Calculated properties

formula & space group & system & theory & remark & result \\
\hline
Ti + As system (two neutral atoms in free space) & - & ΔE = E_pair − ΣE_atom, lowest electronic state identified & scalar-relativistic r²SCAN & not checked against measurements & two-body interaction energy at 0.6 Å separation 686.3 eV; two-body interaction energy at 0.7 Å separation 414.2 eV; two-body interaction energy at 0.8 Å separation 262.9 eV \\
wurtzite BeO & P63mc & vacancy of Be next to a vacancy of O, in its lowest form at each charge & DFT-HSE06 & its two charges lie on unlike sites or axes; not checked against measurements & E(2-/-) - E_VBM 5.86 eV; pressure derivative of the (-1/-2) level position above the valence-band maximum -3 meV/GPa; pressure coefficient of the energy separation from the (-1/-2) level up to the CBM 53 meV/GPa \\
clean Cu(111) surface & - & C atom (bonded to 4 C) of intact adsorbed tBuCOOH, 1.14 nm⁻² coverage & r²SCAN ΔSCF on r²SCAN+rVV10 geometries & its lab check passed, but had no case like this; the hole is probably overscreened in this small cell; a charge-transfer final state, so the main line may lie higher & BE(C 1s) relative to the Fermi edge with single-line experimental calibration 285.99 eV \\
BP & F-43m, #216 & extrinsic Frank partial, Burgers vector 1/3⟨111⟩, line along ⟨110⟩, fault plane (111), core structure: 5/7 ring, with every atom fourfold, dipole array with cores 16 Å apart & DFT-r2SCAN & the same calculation in HSE06 missed its lab check; the cell has little or no gap, so it may not be converged; bands overlap or are partly filled & topmost filled level over both cores, measured from the top of the bulk valence band, at a bulk gap of 1.42 eV 0.51 eV; E_LUMO − E_VBM(bulk), lowest over both cores (bulk Eg = 1.42 eV) 0.51 eV \\
gaseous AsF2Br & - & name: bromodifluoroarsine & binary-encounter-Bethe (BEB) theory on Hartree-Fock orbitals with an ωB97M-V threshold & not checked against measurements & total ionization cross section at an incident electron energy of 12 eV 0.102 Å²; total ionization cross section at an incident electron energy of 15 eV 1.00 Å²; total ionization cross section at an incident electron energy of 20 eV 2.58 Å²; total ionization cross section at an incident electron energy of 30 eV 5.21 Å²; total ionization cross section at an incident electron energy of 50 eV 7.57 Å²; total ionization cross section at an incident electron energy of 70 eV 8.22 Å² \\
otherwise clean Si(001)-2×1 with one C atom at the nearest like top-layer site not bonded to the site & - & reaction GeH3* → GeH2* + H* (decomposition of an adsorbed fragment; the group's H moves to a surface Si atom that is three or more bonds from its site, and its Ge atom bonds to a surface Si atom that is bonded to its site) at the two atoms of one dimer (Si-GeH3 and Si-H), lateral cell area of 2.36 nm² & transition-state theory on r²SCAN+rVV10 & this method missed its lab check on barriers; a bare dimer is flat rather than buckled in some state; a higher saddle may lie on the way; a spin crossing wasn't calculated; a structure isn't fully relaxed & log k (base 10, s⁻¹), 400 °C 7.0; log k (base 10, s⁻¹), 600 °C 8.2; log k (base 10, s⁻¹), 800 °C 9.0; log k (base 10, s⁻¹), 1000 °C 9.5 \\
free-standing (0001) film of 4 cation layers cut from hexagonal (P-3m1) La2O3 & - & indexing cell 3.9 × 3.9 × 6.1 Å, biaxial strain: +2%, adsorbates: none & r²SCAN+rVV10 & the same calculation in HSE06 missed its lab check; the k-mesh can miss a band edge & ionization energy (IE) from the bulk VBM to the mean vacuum level of the two faces 5.31 eV \\
InSb & F-43m, #216 & shifted (110) APB, translated along the interface relative to the ideal geometry & PBEsol on r²SCAN geometries & not checked against measurements & fault energy per unit area 391 mJ/m² \\
an isolated pair of neutral Ag and Au atoms & - & lowest electronic state found, classical scattering by the repulsive part of the potential, Ag striking Au at rest, by laboratory energy & scalar-relativistic r²SCAN & not checked against measurements & elastic stopping cross section at 155 eV 395 eV Å²; elastic stopping cross section at 464 eV 777 eV Å²; elastic stopping cross section at 1548 eV 1490 eV Å²; elastic stopping cross section at 4643 eV 2530 eV Å² \\
amorphous oxide of In and Ga in the atomic ratio 3:1 & - & O atom (bonded to 4 In at 2.11 to 2.19 Å), pristine, quenched model 4 & r²SCAN with semicore states & such values missed their lab check; a learned potential made the glass & electric quadrupole coupling constant C_Q of the O-17 nucleus -1.05 MHz \\
amorphous oxide of In and Ga in the atomic ratio 1:2 & - & In atom (neighbours O at 2.11, 2.13, 2.15 and 2.19 Å; H at 1.83 Å; nearest metal Ga at 3.09 Å; 1.83 Å from the defect) at an O vacancy holding one H (charge +1; as H on metal; the missing O was bonded to 1 In and 3 Ga; nearest metals Ga at 2.1 Å, Ga at 2.1 Å, In at 2.2 Å, Ga at 2.4 Å and Ga at 3.2 Å) & HSE06 on r²SCAN geometries & such values missed their lab check, which had only other elements; a learned potential made the glass & C_Q(¹¹⁵In) 287 MHz; quadrupole asymmetry parameter η 0.33 \\
substrate-free ZrO2 film with a thickness of 8 cation layers, cut parallel to the (101) plane of the polar Pca21 crystal & - & c-axis polarization, 3 HF added to each side of the slab, in-plane cell area 37 Å² & r²SCAN+rVV10 & not checked against measurements; it may have no barrier to the lower form; only metastable & interlayer relaxation between cation layers 1 and 2 relative to the bulk (numbered from the positive polar surface) -15.1 %; interlayer relaxation between cation layers 2 and 3 relative to the bulk (numbered from the positive polar surface) 6.0 %; interlayer relaxation between cation layers 3 and 4 relative to the bulk (numbered from the positive polar surface) 0.9 %; interlayer relaxation between cation layers 4 and 5 relative to the bulk (numbered from the positive polar surface) 0.9 %; interlayer relaxation between cation layers 5 and 6 relative to the bulk (numbered from the positive polar surface) -0.6 %; interlayer relaxation between cation layers 6 and 7 relative to the bulk (numbered from the positive polar surface) 3.5 % \\
gas-phase dissociative electron attachment e⁻ + Co(CO)2(NO)(OH2) → Co(CO)(NO)(OH2)⁻ (as loosely held pieces) + CO & - & - & B2GP-PLYP-D3(BJ)//ωB97X-D3(BJ) & not checked against measurements & thermochemical reaction threshold ΔE(0 K) 0.24 eV \\
OH-terminated α-cristobalite SiO2(101) with 4.9 OH nm⁻² as single silanols & - & reaction O-InMe2* + O → O-InMe(CH2)* + OH (hydrogen abstraction by a radical; following O-H* + InMe3 → O-InMe2* + CH4; the grafted In is bonded to one O and one OH of the surface), lateral cell size 1.63 nm² & r²SCAN+rVV10 & charges from the smooth valence density & q_Bader(reacting C) at the TS -0.46 e; q_Bader(reacting H) at the TS 0.26 e; q_Bader(reacting O) at the TS -0.36 e \\
monoclinic Hf0.5Zr0.5O2, space group P21/c, with Ti substituted on 12.5% of the cation sublattice & - & film constrained in plane to the (001) net of the polar phase, biaxially strained by 0%, own lowest-energy orientation, alloy modeled by one Hf14Zr14Ti4O64 SQS & DFT-PBEsol & not checked against measurements & εr^S (static, mean) 21.9; clamped static out-of-plane κ for the long axis along the film normal and the 2-fold axis in the film plane 17.4; average high-frequency dielectric constant ε∞ 5.43; lowest principal static dielectric constant at constant strain 16.9; intermediate principal static dielectric constant at constant strain 24.0; largest principal static dielectric constant at fixed strain 24.9 \\
gaseous ZnH(NMe2) & - & name: (dimethylamido)hydridozinc & ωB97M-V//ωB97X-D3(BJ) & - & energy change of the cation on relaxation from the neutral geometry -0.16 eV \\
Mn + Zn system (two neutral atoms in free space) & - & lowest-energy state found, zero impact parameter, as a function of c.m. collision energy & scalar-relativistic MP2 & not checked against measurements & r_min(E = 1 eV) 2.286 Å; r_min(E = 10 eV) 1.563 Å; r_min(E = 100 eV) 0.971 Å; r_min(E = 300 eV) 0.739 Å; r_min(E = 1000 eV) 0.528 Å; r_min(E = 3000 eV) 0.3742 Å \\
HgCs & P-1, #2 & r²SCAN geometry, a < b < c setting & LAK & - & average carrier speed at the Fermi level 3.30 ×10⁵ m/s \\
Ni-doped Pbcn HfO2 (6.25 cat.% Ni) with compensating O vacancies on 3.12% of O sites & - & zero pressure, one Hf30Ni2O62 SQS & r²SCAN+rVV10 & - & volume per cation site 35.82 Å³; total magnetic moment of the cell (spin only, ferromagnetic initialization) 4 Bohr magnetons \\
rearranged form of amorphous Si3N4 with NH2 and NH, after replacing 3.4 NH2 per nm² by F & - & reaction NH2(surface) + HF(g) → F(surface) + NH3(g), 1.16 nm² cell & RPBE//r²SCAN+rVV10 & not checked against measurements; its edge-sharing tetrahedra may be unusually reactive; one patch of a glass that a learned potential made & coverage-averaged reaction energy, 0 → this coverage -0.96 eV; mean energy change of the reaction on going from 2.6 nm⁻² to this coverage -0.64 eV \\
the gas-phase dissociative electron attachment e⁻ + Zn(CH2SiMe3)Cl → ZnCl⁻ + CH2SiMe3 & - & - & B2GP-PLYP-D3(BJ)//ωB97X-D3(BJ) & not checked against measurements & thermochemical reaction threshold ΔE(0 K) 1.12 eV \\
pseudomorphic Pt overlayer on Al(110) & - & - & rev-vdW-DF2 & the same calculation in r2SCAN+rVV10 missed its lab check on wetting; the first layer mixes with or tears the substrate; includes a change of the substrate itself & per-atom energy of deposited monolayer 1 relative to the unstrained bulk metal (negative if the film wets the substrate) -2.02 eV; change in surface free energy from the first ML at 0 K, with the metal chemical potential set to the bulk metal -2.80 J/m2 \\
clean Ru(0001) surface & - & C atom (in C14H17Ru; bonded to H, 2 C and Ru; one of 5 alike) of the adsorbed product of the step Ru(EtCp)2 → C14H17Ru* + H* (Ru(EtCp)2 dissociates at a C-H bond of an ethyl's CH3), 0.99 nm⁻² coverage & RPBE ΔSCF on r²SCAN+rVV10 geometries & not checked against measurements; the product may have lower forms; the hole is probably overscreened in this small cell; a charge-transfer final state, so the main line may lie higher & ΔEB(C 1s) after adding the work function Φ of the adsorbate-free surface, relative to C bound to H, 2 C and Ru in gaseous (EtCp)2Ru (1.43, 1.43 and 2.18 Å from its non-H neighbors) 0.48 eV \\
a 5-layer stack of BN in Ab Bc Ab Ca Ac stacking & - & sites lettered from the bottom, anions in capitals & optB86b-vdW & not checked against measurements & average electrostatic potential at the atoms of layer 2 relative to those of layer 1 (layers numbered from the bottom) 156.9 mV; average electrostatic potential at the atoms of layer 3 relative to those of layer 2 (layers numbered from the bottom) -138.7 mV; average electrostatic potential at the atoms of layer 4 relative to those of layer 3 (layers numbered from the bottom) -143.8 mV; average electrostatic potential at the atoms of layer 5 relative to those of layer 4 (layers numbered from the bottom) -26.0 mV \\
reaction Ru(EtCp)* → Ru(cyclo[C(CHCH3)CHCHCHCH])* + H* on Al-terminated RuAl(100) & - & - & rev-vdW-DF2 & - & dTS(C-H), breaking bond 1.89 Å; abs(ν_imag) at the TS, rigid slab 431 cm-1; net charge on the adsorbate at the saddle point (Bader partitioning) -2.29 e; zero-point energy correction to the forward activation energy -0.19 eV \\
amorphous phase of In-Ga-Zn-O with 1:3:2 cation stoichiometry & - & O atom (bonded to 2 Ga and 1 Zn; 2.70 Å from the defect) at interstitial H (charge -1; as H on metal; nearest metals Ga at 1.6 Å, Zn at 2.0 Å, Ga at 2.6 Å, Ga at 2.9 Å and Ga at 3.0 Å) & DFT-r2SCAN & not checked against measurements; a learned potential made the glass; usually not the lowest form at this charge; without the cell's charged background, about 0.2 eV higher per unit of positive charge; with the core hole its sign may differ & initial-state O 1s core-level shift (CLS) from the mean O binding energy in the defect-free film -0.05 eV; change in the atom's initial-state O 1s binding energy on introducing the defect -0.27 eV \\
amorphous InGaZnO4 (cooled at 3 K/ps) & - & Zn atom (with a share of the trapped electrons; neighbours O at 2.08, 2.09 and 2.12 Å; nearest metal Ga at 2.38 Å; 4.52 Å from the defect) at interstitial H (charge -1; as a hydroxyl; nearest metals Zn at 2.5 Å, Ga at 2.7 Å, Ga at 2.8 Å, Zn at 2.8 Å and In at 2.9 Å) & HSE06 on r²SCAN geometries & such values missed their lab check; a learned potential made the glass; metals trap two of the electrons, and in HSE06 such forms are almost never as stable as charge +1 & nuclear quadrupole coupling constant C_Q of ⁶⁷Zn -21.1 MHz; quadrupole asymmetry parameter η 0.77 \\
Pca2_1-phase Hf0.5Zr0.5O2(001) slab between two NbN(001) contacts held at the same potential & - & cation-ordered monodomain film of 8 cation layers, rocksalt NbN electrodes strained to the film lattice, sharp interfaces, P relative to cubic fluorite & PBEsol on r²SCAN+rVV10 geometries & not checked against measurements; the electrode is strained by up to 6.6%; the film became distorted at an interface & Ez in the film (+z along the out-of-plane polarization) -4.0 MV/cm \\
clean NiSi(010) surface (indexed in Pnma with b as the shortest axis) & - & C atom (in C2H6ClSi; bonded to 3 H and Si; one of 2 alike) of reacted SiMe2Cl2 (split into C2H6ClSi (on Ni and Si) and Cl (on Si)), 0.89 nm⁻² coverage & r²SCAN ΔSCF on r²SCAN+rVV10 geometries & its lab check passed, but had no case like this; the thin slab distorts; the surface is metastable, as it has a lower form; other products may be lower & BE(C 1s) relative to the Fermi edge with single-line experimental calibration 284.12 eV \\
initially bare TiN(100), after replacing 5.6 N per nm² by 2 O each & - & removal of one surface atom as NO(g), 0.71 nm² cell & rev-vdW-DF2//r²SCAN+rVV10 & not checked against measurements; a rebuilt layer, which a real surface needn't reach; an upper bound & E_rem, lowest value among the sites found, any ligands sourced from the surface 7.90 eV \\
orthorhombic perovskite GaLaO3 & - & - & r²SCAN+rVV10 with PBEsol's Born charges and ε∞ & - & total (electronic + ionic) dielectric constant (at 0 K) 26.4 \\
In2S3 monolayer in the α-In2Se3 structural family & - & in a form with sixfold metals and the middle anion moved towards a lower metal, on its own relaxed lattice & DFT-PBEsol & not checked against measurements & total energy minus that of the polar structure -52.78 meV per 5-atom cell \\